{"formula": "C₅H₈Te₃", "sg": "C2/c", "xc": "rVV10", "me* [mₑ]": 0.75}
{"formula": "LiSr₂AgP₂", "sg": "Amm2", "xc": "WC", "me* [mₑ]": 0.34}
{"formula": "LiSb₃O₄Br₂", "sg": "Amm2", "case": "(100) biaxial strain, ε = -2%", "xc": "HSE06 hybrid DFT", "me* [mₑ]": 0.56}
{"formula": "NaAlCr₂O₈", "sg": "C2/m", "xc": "r2SCAN meta-GGA", "me* [mₑ]": 2.60}